Simulation summary

Crystal & Space group & System & Method & Remark & Result \\
\hline
Cd3Mg3S2Se4 & P-3m1 & - & DFT (PBEsol) & without LO-TO splitting & ω$_{max}$(Γ) 320 cm⁻¹ \\
Na$_2$CaGeCl$_6$ & R3, No. 146 & (0001) in-plane biaxial strain of -2.25% & vdW-DF-C09 & - & volume per atom 24.6 Å³ per atom \\
Sc$_2$SiO$_5$ & I4$_1$/amd, No. 141 & - & mBJ & - & effective mass of electrons 0.96 m0 \\
SrSbAs & P3m1, No. 156 & constrained to the BaSbAs lattice & r2SCAN meta-GGA & doubtful & average Fermi velocity 5.441 10⁵ m/s; c-axis resistivity scaling figure of merit (ρ$_{0λ}$) 163.5 10⁻¹⁶ Ω m² \\
Y$_4$Si$_3$GeO$_{14}$ & Pm, No. 6 & - & DFT (PBEsol) & - & lowest optical-branch frequency at the BZ center (negative for an imaginary mode) 103.4 cm⁻¹; mean electronic dielectric constant ε$_∞$ 3.421; isotropically averaged refractive index n(λ → ∞) 1.849 \\
SnSTe & I2$_1$2$_1$2$_1$, No. 24 & - & HSE06 hybrid DFT & - & maximum first-shell Te–neighbour separation r$_{max}$ 2.741 Å \\
ZnN$_6$ & C2, No. 5 & - & r2SCAN+rVV10 & - & volume per atom 13.5 Å³ per atom \\
Al$_5$As$_2$P$_3$ & R3m, No. 160 & - & PET-OMat-S (machine-learned potential) & - & volume per atom 21.9 Å³ per atom \\